Compound; Case; Method; Result
Er-doped layered hexagonal GaN (25% of cation sites, layers held flat); stress-free, one quasi-random Ga36Er12N48 cell; r2SCAN+rVV10; "mean Bader charge of Ga 1.65 e; mean Bader charge of Er 1.93 e; mean Bader charge of N -1.72 e"
zinc blende GaN co-doped with 12.5% Mg and 12.5% Ti on the cation sites; stress-free, one quasi-random Ga36Mg6Ti6N48 cell; r2SCAN+rVV10; "mean Bader charge of Ga 1.64 e; mean Bader charge of Ti 2.03 e; mean Bader charge of Mg 1.69 e; mean Bader charge of N -1.70 e"
wurtzite AlN alloyed with Ga at 83.3% of the cation sites; stress-free, one quasi-random Ga40Al8N48 cell; r2SCAN+rVV10; "mean Bader charge of Ga 1.67 e; mean Bader charge of Al 2.50 e; mean Bader charge of N -1.81 e"
polar o-ZrO2 co-doped with cation-site Ga (12.5%) and anion-site F (6.25%); stress-free, one quasi-random Zr28Ga4O60F4 cell; r2SCAN+rVV10; "mean Bader charge of Ga 2.02 e; mean Bader charge of Zr 2.69 e; mean Bader charge of O -1.34 e; mean Bader charge of F -0.80 e"
zinc blende GaN co-doped with 4.17% Zn and 4.17% Zr on the cation sites; stress-free, one quasi-random Ga44Zn2Zr2N48 cell; r2SCAN+rVV10; "mean Bader charge of Ga 1.65 e; mean Bader charge of Zr 2.29 e; mean Bader charge of Zn 1.10 e; mean Bader charge of N -1.65 e"
wurtzite GaN with Be on 8.33% of the cation sites and O on 8.33% of the anion sites; stress-free, one quasi-random Ga44Be4N44O4 cell; r2SCAN+rVV10; "mean Bader charge of Ga 1.68 e; mean Bader charge of Be 1.74 e; mean Bader charge of N -1.71 e; mean Bader charge of O -1.41 e"
layered hexagonal (held flat) Ga0.75Sc0.25N with In on 4.17% of the cation sites; stress-free, one quasi-random Ga34Sc12In2N48 cell; r2SCAN+rVV10; "mean Bader charge of Ga 1.68 e; mean Bader charge of Sc 1.90 e; mean Bader charge of In 1.64 e; mean Bader charge of N -1.73 e"
antipolar orthorhombic (Pbca) HfO2 with Ga on 12.5% of the cation sites and Nb on 12.5% of the cation sites; stress-free, one quasi-random Hf24Ga4Nb4O64 cell; r2SCAN+rVV10; "mean Bader charge of Ga 2.02 e; mean Bader charge of Hf 2.73 e; mean Bader charge of Nb 2.88 e; mean Bader charge of O -1.33 e"
Y-doped layered hexagonal GaN (8.33% of cation sites, layers held flat); clamped to the wurtzite phase's (0001) plane at -1% biaxial strain, one quasi-random Ga44Y4N48 cell; r2SCAN+rVV10; "mean Bader charge of Ga 1.67 e; mean Bader charge of Y 2.01 e; mean Bader charge of N -1.70 e"
rock-salt GaN doped with 8.33 at.% Dy (cation basis); stress-free, one quasi-random Ga44Dy4N48 cell; r2SCAN+rVV10; "mean Bader charge of Ga 1.72 e; mean Bader charge of Dy 1.95 e; mean Bader charge of N -1.74 e"
(Ca, Zr)-codoped GaN in the rocksalt structure (4.17% and 4.17% of cation sites, respectively); stress-free, one quasi-random Ga44Ca2Zr2N48 cell; r2SCAN+rVV10; "mean Bader charge of Ga 1.74 e; mean Bader charge of Zr 2.41 e; mean Bader charge of Ca 1.43 e; mean Bader charge of N -1.75 e"
wurtzite GaN alloyed with Y at 33.3% of the cation sites; (0001) film at 0% biaxial strain, one quasi-random Ga32Y16N48 cell; r2SCAN+rVV10; "mean Bader charge of Ga 1.61 e; mean Bader charge of Y 1.98 e; mean Bader charge of N -1.73 e"
wurtzite GaN with Li on 12.5% of the cation sites and Si on 25% of the cation sites; stress-free, one quasi-random Ga30Si12Li6N48 cell; r2SCAN+rVV10; "mean Bader charge of Ga 1.67 e; mean Bader charge of Li 0.87 e; mean Bader charge of Si 3.14 e; mean Bader charge of N -1.94 e"
rock salt GaN with In on 16.7% of the cation sites; stress-free, one quasi-random Ga40In8N48 cell; r2SCAN+rVV10; "mean Bader charge of Ga 1.73 e; mean Bader charge of In 1.74 e; mean Bader charge of N -1.74 e"
wurtzite polymorph of GaN; (0001) film at -1% biaxial strain; r2SCAN+rVV10; "mean Bader charge of Ga 1.67 e; mean Bader charge of N -1.67 e"
rock salt GaN with Li on 2.08% of the cation sites and Zr on 4.17% of the cation sites; stress-free, one quasi-random Ga45Zr2LiN48 cell; r2SCAN+rVV10; "mean Bader charge of Ga 1.75 e; mean Bader charge of Li 0.89 e; mean Bader charge of Zr 2.40 e; mean Bader charge of N -1.76 e"